First-principles data

formula & space group & case & theory & remark & result & experiment \\
\hline
TiSiO4 & P-3m1 & - & PBE & - & volume per atom 20.6 A^3/atom & - \\
NbTaSrLi$_{2}$O$_{7}$ & #65 & - & PBEsol & - & ΔE vs. I4mm order 0.283 meV per atom & - \\
Ge2Ga2Te5 & P-3m1 & +2.4% biaxial strain in the (0001) plane & rev-vdW-DF2 & - & ⟨σ$_{∥}$⟩ (tension positive) 1.490 GPa & - \\
B$_{2}$NSb & #187 & - & rev-vdW-DF2 & - & E$_{f}$ 1.55 eV/atom & - \\
GaGd$_{3}$Sb$_{3}$ & #64 & - & PBE+U & - & E$_{f}$ -0.74 eV/atom & - \\
MoVO$_{5}$ & #85 & under +1.2% shear between [001] and [110] & LDA & - & total magnetic moment per atom 0.10 μB/atom & - \\
ordered Sc$_{0.25}$In$_{0.75}$N & #221 & -1.2% strain applied along the [111] axis & PBE0 & - & calculated band gap 1.73 eV & - \\
Ru & Fm-3m & - & r2SCAN & - & DOS within ~0.2 eV of E$_{F}$ 1.037 states/eV per atom; mean Fermi velocity ⟨v$_{F}$⟩ 7.102 10⁵ m/s; Hill-averaged shear modulus G$_{H}$ 199.5 GPa; Hill-averaged Young's modulus 498.8 GPa; C$_{11}$ 507.6 GPa; C$_{12}$ 245.4 GPa & Ru (hcp, P63/mmc): shear modulus = 173 GPa, Young's modulus = 414 GPa (293 K, static) \\
rock-salt ZrN & - & +1.5% (001) biaxial strain & r2SCAN & - & DOS within ~0.2 eV of E$_{F}$ 0.334 states/eV per atom; mean Fermi velocity ⟨v$_{F}$⟩ 10.10 10⁵ m/s; strain energy 10.04 meV per atom; ⟨σ$_{∥}$⟩ (tension positive) 8.525 GPa & - \\
ordered Hf$_{0.5}$Ti$_{0.5}$O$_{2}$ & #47 & +0.75% strain applied along the [010] axis & r2SCAN & doubtful & average electron effective mass 1.05 mₑ & - \\
In$_{2}$Ti$_{4}$CN & #164 & - & MACE-MPA-0 (machine-learned potential) & - & minimum optical phonon frequency ω$_{min}$ at the Γ point (imaginary modes negative) 62.81 cm^-1 & - \\
Ta$_{2}$CS & #166 & - & PBE & - & Debye temperature (elastic) 390.0 K & - \\
Pb5SSe4 & I4/mmm & - & MACE-MPA-0 (machine-learned potential) & - & Hill-averaged shear modulus G$_{H}$ 22.11 GPa; Hill-averaged Young's modulus 56.90 GPa; C$_{11}$ 72.02 GPa; C$_{12}$ 43.49 GPa; C$_{13}$ 17.37 GPa; C$_{33}$ 99.42 GPa & - \\
LaAgCu & P-6m2 & - & PET-OMat-S (machine-learned potential) & - & volume per atom 23.0 A^3/atom & - \\
ordered Zn$_{0.5}$Cd$_{0.5}$SO$_{4}$ & #38 & - & PBE0@PBE & - & calculated lowest direct band-gap energy E$_{dir}$ 6.526 eV & - \\
Sb$_{2}$Te$_{3}$ & - & two-dimensional crystal & LDA & - & EA 4.28 eV & - \\